Calculated properties

r2SCAN meta-GGA predicts that ThGeS in I4/mmm, tetragonal has an elastic shear modulus of 63 GPa and a Young's modulus of elasticity of 157 GPa.
Meep, on r2SCAN gives hafnium manganese germanide (HfMn6Ge6) in P6/mmm, hexagonal a WGP extinction ratio at 365 nm of 35.3 dB and a wire-grid polarizer transmittance at 365 nm of 64 %.
HSE06 hybrid DFT gives lutetium zirconium oxide (Lu2ZrO5) in Cmcm, orthorhombic a calculated energy gap of 5.80 eV.
r2SCAN+rVV10 predicts that intermetallic Fe5Al6 in I4/mmm, tetragonal has a V/N of 12.2 Å³ per atom.
r2SCAN meta-GGA predicts that gallium zirconium nitride (GaZr3N2) in P63/mmc, hexagonal has a r2SCAN resistivity of a square wire of width 8 nm at 300 K, including any spin-orbit correction of 86.5 μΩ·cm, a τ_Drude (300 K, r2SCAN, SOC-corrected where applicable) of 7.8 fs, a phonon-limited electrical resistivity at 77 K from the Ziman formula of 7.63 μΩ·cm, a Drude plasma frequency from r2SCAN, SOC-corrected where applicable of 3.04 eV, a d ln ρ_e-ph/dT at T = 300 K (r2SCAN, SOC-corrected where applicable) of 0.408 % per K and a maximum-to-minimum directional resistivity ratio from r2SCAN with any spin-orbit coupling correction of 1.01.
r2SCAN+rVV10 gives ordered Mg0.75Zn0.25O in Cm, monoclinic an elastic shear modulus of 46 GPa and a Young's modulus of elasticity of 124 GPa.
HSE06 hybrid DFT predicts that InAsSe in Pnma, orthorhombic has a calculated energy gap of 1.19 eV.
r2SCAN meta-GGA gives the (010) face of nickel vanadium oxide (Ni2V2O7) in P21/c, monoclinic a surface energy γ of 0.74 J m⁻².
rev-vdW-DF2 predicts that Ga3AsTeSe2 in Cm, monoclinic has a net spin moment of 0.00 μB per atom.
r2SCAN meta-GGA gives ordered Hf0.5Zr0.5Pt3 in P63/mmc, hexagonal an rms electron velocity at the Fermi level of 5.54 10⁵ m/s, a plasma frequency ω_p along a of 1.83 eV, a ħω_p,b of 1.83 eV and a ħω_p,c of 2.61 eV.
r2SCAN meta-GGA gives La5CO4 in Immm, orthorhombic a density ρ of 7.16 g/cc, a formation energy with respect to competing phases of 25 meV atom⁻¹, a cohesive energy of 6.38 eV atom⁻¹ and a density of states at the Fermi level of 0.34 per eV per atom.
phonons alone in r2SCAN, at 300 K predicts that Sc6CN2 in C2/m, monoclinic has a conduction-electron mean free path at 300 K calculated with r2SCAN plus any correction for spin-orbit interaction of 6.4 nm and an electron-phonon resistivity ρ_e-ph at T = 300 K of 31.64 μΩ·cm.